With HISS, we obtain for an interstitial H2 molecule in amorphous Ga2O3 (mean over sites beside voids, Fermi level at the conduction band minimum, against H2 gas) (remark: a learned potential made the glass; not checked against measurements) a formation energy of intact H2 in charge state 0 of 0.17 eV.
With r²SCAN+rVV10, we obtain for Ta(NMe2)5 adsorbed on bare amorphous InGaZnO4 (coverage 0.86 per nm², intact) (remark: partly dissociated, with a bond stretched by over 18%; one small patch, and a learned potential made the glass; at best metastable, as a reacted form is lower in r2SCAN+rVV10; a bond of the surface opens) a shortest adsorbate–surface N–Zn distance of 1.99 Å, a shortest adsorbate–surface Ta–O distance of 1.92 Å, a shortest adsorbate–surface N–Ga distance of 1.91 Å, a largest Δr(Ta–N) upon adsorption of 0.495 Å, a largest Δr(C–N) upon adsorption of 0.037 Å and a largest Δr(C–H) upon adsorption of -0.018 Å.
With transition-state theory on RPBE//r²SCAN+rVV10, we obtain for the reaction SiCl2(g) + H* → SiHCl2* (insertion in a surface bond) at a surface Si atom on 4H-SiC (11-20) surface with all dangling bonds capped by H (periodic surface cell, 1.07 nm²) (remark: not checked against measurements) a lg(r/s⁻¹) per free surface site, gas → TS, 1 Torr, 1100 °C of -2.8, a lg(r/s⁻¹) per free surface site, gas → TS, 1 Torr, 1350 °C of -2.1 and a lg(r/s⁻¹) per free surface site, gas → TS, 1 Torr, 1600 °C of -1.5.
With r²SCAN with semicore states, we obtain for an O atom (bonded to 2 In and 1 Ga at 1.85 to 2.22 Å) in amorphous 1:1:2 indium-gallium-zinc oxide (non-defective cell, melt-quench realization 6) (remark: such values missed their lab check; a learned potential made the glass) a ¹⁷O QCC (C_Q) of 5.83 MHz.
Calculations on a pair made of carbon substituting for aluminum and silicon substituting for aluminum in sapphire (Al2O3) (charge 0, C3 symmetry, local vibrational mode: the only one) with RPBE at r²SCAN's lattice (remark: its lab check passed, but had no case like this) yield a harmonic vibrational frequency of 950 cm⁻¹.
With rev-vdW-DF2//r²SCAN+rVV10, we obtain for the reaction ZnEt2 → ZnEt* + Et* (dissociative adsorption) on clean (100) surface of TiN (periodic surface cell, 1.16 nm²) (remark: not checked against measurements) an adsorption energy before reaction (negative if bound) of -0.92 eV and a reaction energy relative to the separated reactants of -0.33 eV.
Calculations on dissociative electron ionisation of an isolated RuOBr2 molecule giving neutral RuBr2, O⁺ and 2 outgoing electrons with B2GP-PLYP-D3(BJ)//ωB97X-D3(BJ) (remark: not checked against measurements; a ground state's spin is unsure) yield a reaction threshold energy from thermochemistry at 0 K of 18.48 eV.
Calculations on one Ir atom on free-standing monolayer 1T-PtSe2 with one Pt vacancy (where it lands from above) with r²SCAN+rVV10 (remark: this method missed its lab check) yield a z − z_mid, with z_mid the mid-plane of the sheet of 1.60 Å.
With r2SCAN, we obtain for an In atom (bonded to 6 O; 2.67 Å from the defect) at an O vacancy (charge +2; the missing O was bonded to 3 In and 1 Zn; nearest metals Zn at 2.1 Å, In at 2.4 Å, In at 2.7 Å, In at 2.8 Å and Ga at 3.2 Å) in amorphous 4:1:1 indium-gallium-zinc oxide (remark: such values missed their lab check, which had only other elements; a learned potential made the glass; includes a lasting rearrangement of the glass) a QCC C_Q for In-115 of 135 MHz and a η_Q of 0.43.
With PBEsol at r²SCAN's lattice, we obtain for a pair made of a selenium substitutional and interstitial hydrogen in diamond cubic Si (space group Fd-3m) (charge +1, C3v symmetry, local vibrational mode: the highest of 2, mainly a stretch of Si-H) a harmonic frequency calculated in the 64-atom host supercell with one k-point of 1770 cm⁻¹.
With RPBE, we obtain for Pd-Si divacancy in Pd2Si (space group P-62m) (remark: the same calculation in r2SCAN missed its lab check on diffusion in compounds; a lower path may exist; may depend on the cell's size; the crystal distorts easily, so it may depend on the cell) an activation energy for migration within the ab plane of 0.75 eV, an E_a for diffusion in the a–b plane, formation energy included, stoichiometric material at 300 °C of 2.77 eV, an E_m (⊥ c) from the lowest metastable minimum on the path of 0.75 eV, an activation energy for migration along [001] of 0.42 eV, a Q∥c (formation plus migration), stoichiometric crystal at 300 °C of 2.44 eV and a c-direction migration barrier E_m (reference: lowest metastable intermediate on the path) of 0.42 eV.
Calculations on the surface reaction WOBr2_ads → WOBr_ads + Br_ads on single-crystal W(110) with optB88-vdW//rev-vdW-DF2 (remark: the same calculation in rev-vdW-DF2 missed its lab check; an earlier saddle may be higher; the top lies below the separated reactants or products) yield a barrier height from the adsorbed reactant to the transition state of -0.06 eV.
With ωB97M-V/SMD//B3LYP-D4, we obtain for the breaking of the Ge–H bond in Ge(OH)3-H by aqueous OH⁻ (associative pathway, 3 additional explicit waters, etchant concentration 1 mol/L) (remark: this method missed its lab check; ωB97M-V's barriers for Ge and SiGe are far above those from measured etch rates) a Gibbs energy of activation at 25 °C taken as the largest increase from the reactants or any preceding minimum of 93.1 kJ mol⁻¹, a log10 of the Eyring rate constant per bond (s⁻¹) at 25 °C and 1 M etchant of -3.5 and a log_10 of the second-order transition-state theory rate constant per bond in M⁻¹ s⁻¹ (25 °C, dilute limit) of -3.5.
Calculations on thermal ALD of NiAl on Al/Ni-terminated NiAl(110) from NiCp(NO), then Al(N(CH3)2)3, then H2 (doses: 10 Pa for 2 s then 100 Pa for 10 s then 100 Pa for 10 s, with 5 s purges) with a mean-field microkinetic model on rev-vdW-DF2 (worse than guessing on published processes) (remark: this model missed its lab check; the model has no sink for the precursor's carbon, so any that stays limits growth; saturation is unsure, as dense layers rebuild the surface; no growth of NiAl, with solid AlN favoured; that may be false, as this functional puts deposition too far uphill) yield a net Al atom uptake per ALD cycle at 100 °C of 0.00 atoms/nm² and a net Ni atom uptake per ALD cycle at 100 °C of 0.00 atoms/nm².
With r2SCAN, we obtain for fluorine hopping between interstitial positions in Al3Sc (space group Pm-3m) (remark: not checked against measurements) a migration barrier for 3D diffusion without ZPE correction of 0.60 eV and a migration energy for three-dimensional diffusion including zero-point energy of 0.60 eV.
With rev-vdW-DF2//r²SCAN+rVV10, we obtain for the reaction SiH2(g) → SiH2* (addition to dangling bonds; the Si atom bridges the two sites) at two bonded surface atoms (bare Ge and bare Ge) on otherwise H-covered Si(110) (1.25 nm² cell) (remark: not checked against measurements; a structure isn't fully relaxed) a reaction energy relative to the separated reactants of -2.51 eV.
With PBEsol, we obtain for the band of the Si-N stretch of NH2 bonded to Hf and Si (mixed with the motion of the slab's own bonds; 4 modes per cell) at the reacting site after the step N-HfCl3* + NH3 → N-HfCl2(NH2)* + HCl (earlier: HfCl4 binds at N-H and loses Cl as HCl) on β-Si3N4(0001) (NH2: 6.0 nm⁻², NH: 6.0 nm⁻²) (supercell cross-section 1.5 nm²) (remark: such values missed their lab check in r2SCAN+rVV10; the product may have lower forms; less sure, as it couples to atoms that were held) a harmonic band position averaged over modes with intensities as weights of 780 cm⁻¹.
With DD-RSH-CAM, we obtain for interstitial carbon in In3AlAs4 (space group P-43m) (ordered alloy) (remark: a charge may not be stable; a lower state may be missing; spin-orbit coupling matters here, and is left out; this method missed its lab check) a (+2/+1) CTL above the VBM of 0.13 eV and a (+2/+1) CTL below the CBM of 1.02 eV.
Calculations on interstitial molecular O2 in amorphous gallium zinc oxide (Ga:Zn = 1:5) (at a site beside a void where it rests at charge 0 as a triplet O2 molecule, with O bonded to Zn at 2.29 Å, and O bonded to Zn at 2.44 Å) with HISS (remark: a learned potential made the glass; not checked against measurements, and a related check on crystals missed; one site in one model; includes a lasting rearrangement of the glass) yield an effective U of the defect of 0.24 eV.
Calculations on Ta(NtBu)(NEt2)3 adsorbed on hydroxylated monoclinic HfO2(-111), with 2.3 terminal OH and 2.3 bridging OH per nm² (coverage 0.57 per nm², intact) with rev-vdW-DF2//r²SCAN+rVV10 (remark: not checked against measurements; at best metastable, as a reacted form is lower in r2SCAN+rVV10) yield a binding energy to the surface (negative if bound) of -1.18 eV.
With r2SCAN, we obtain for interstitial nitrogen in low quartz (SiO2) (spin-polarized, total moment 1 μB at charge state -2 and 0 μB at charge state -3, not the lowest-energy structure but a metastable one at charge state -3) (remark: one charge is never the lowest (negative U); an unsure charge correction) a mass-weighted structural difference ΔQ = (Σ m_i ΔR_i²)^½ between charge states -2 and -3 of 9.60 amu^½ Å and a peak atomic displacement for the -2/-3 charge-state pair of 0.67 Å.
With RPBE on rescaled r²SCAN geometries, we obtain for a free-standing 1.98 nm thick (110) film of CuAl2 (space group I4/mcm) (19-atomic-layer slab, both surfaces Al-terminated, unrelaxed spacing of 0.77 Å to the subsurface Cu layer, T = 300 K, transport along [001]) (remark: not checked against measurements) a G_ball/W of 26.8 G₀/nm, a Sharvin conductance per unit area of 1.03 ×10¹⁵ S/m², a bulk-normalized ballistic conductance per area of 0.912 and a CRTA conductivity divided by the bulk value at identical τ of 0.800.
With optB88-vdW//r²SCAN+rVV10, we obtain for the reaction O-H* + RuCpEt(CO)2 → O-RuEt(CO)2* + CpH (RuCpEt(CO)2 = dicarbonyl(cyclopentadienyl)(ethyl)ruthenium) on non-crystalline TiO2 with 4.1 surface OH groups per square nanometer (simulation cell cross-section 1.46 nm²) (remark: r2SCAN+rVV10 missed its lab check on barriers; a higher saddle may lie on the way; one patch of a glass that a learned potential made) an activation barrier relative to the adsorbed state of 1.27 eV and a ΔE_TS (vs. separated reactants) of 0.10 eV.
Calculations on gaseous IrHCl2 (name: dichlorohydridoiridium) with CCSD(T)//ωB97X-D3(BJ) (remark: not checked against measurements) yield a vertical IE of 9.77 eV, an adiabatic ionization energy (AIE) of 9.73 eV, an EA_vert of 2.81 eV, an EA_ad of 2.97 eV and a negative-ion vertical detachment energy of 3.16 eV.
Calculations on As on In's site in zinc-blende InP (space group F-43m) (in its lowest form at each charge) with DD-r²SCAN yield a (+1/0) CTL above the VBM of 0.93 eV, a shift per unit pressure of the (+1/0) defect level measured from the valence band edge, E_T − E_V of 22 meV/GPa and a pressure coefficient of E_C − ε(+1/0) of 66 meV/GPa.
With scalar-relativistic LDA, we obtain for a pair of neutral Al and Pt atoms in vacuum (collision: head-on, energy: CM frame, electronic state: lowest found) (remark: not checked against measurements) a classical turning point at 300 eV of 0.794 Å, a classical turning point at 1000 eV of 0.563 Å and a classical turning point at 3000 eV of 0.3923 Å.
With scalar-relativistic r²SCAN, we obtain for a pair of neutral Mo and Sb atoms in vacuum (lowest state found, repulsive part of V(R), classical collision of moving Mo with stationary Sb, lab-frame projectile energy) (remark: not checked against measurements) a nuclear stopping cross-section S_n(E) at E = 179 eV of 484 eV Å², a nuclear stopping cross-section S_n(E) at E = 536 eV of 906 eV Å², a nuclear stopping cross-section S_n(E) at E = 1788 eV of 1660 eV Å² and a nuclear stopping cross-section S_n(E) at E = 5364 eV of 2720 eV Å².
Calculations on antiperovskite Y3SnC (DFT-r2SCAN optimised crystal structure) with r²SCAN + spin-orbit coupling + Boltzmann transport with a constant mean free path (remark: not checked against measurements) yield a [ρ(B) − ρ(0)]/ρ(0) (orbital, B ⊥ J, mean of three axes, Bλ = 100 T nm) of 0.42 %, a [ρ(B) − ρ(0)]/ρ(0) (orbital, B ⊥ J, mean of three axes, Bλ = 1000 T nm) of 14 %, an orbital contribution to the longitudinal magnetoresistance at Bλ = 100 T nm, averaged over x, y and z of 0.062 % and an orbital contribution to the longitudinal magnetoresistance at Bλ = 1000 T nm, averaged over x, y and z of 1.8 %.
With r²SCAN+rVV10, we obtain for Sb adatom on free-standing 1H-MoSe2 monolayer with a MoSe_6 vacancy, one Mo removed with all six nearest Se (remark: not checked against measurements; the empty opening is metastable; the atom falls into the opening, which then holds it; leaving the opening costs more) an out-of-plane migration barrier through the layer from the landing site of 0.00 eV.
With r²SCAN+rVV10, we obtain for a surface Mo atom (bonded to H, O and 10 Mo; 1.2 Å below the adsorbate-free surface's top heavy atom) beside reacted HexSH (split into C6H13S (on Mo) and H (on Mo)) on O-covered Mo(110) (0.50 ML, threefold sites, 2×1) (surface coverage 0.89 nm⁻²) (remark: other products may be lower) a Mo-H bond distance of 1.98 Å, a Mo-O bond distance of 2.04 Å, a minimum Mo–Mo bond length of 2.60 Å and a Mo-Mo bond length (max) of 3.20 Å.
Calculations on the gas-phase dissociative electron attachment e⁻ + AlBr3(OMe2) → AlBr3⁻ + Me2O with ωB97M-V//ωB97X-D3(BJ) (remark: not checked against measurements) yield a reaction threshold energy from thermochemistry at 0 K of -0.08 eV.
Calculations on gaseous ZrCl (name: zirconium monochloride) with ωB97M-V//ωB97X-D3(BJ) (remark: not checked against measurements; a ground state's spin is unsure) yield an adiabatic ionization energy (AIE) of 6.52 eV, an EA_vert of 1.08 eV and an EA_ad of 1.13 eV.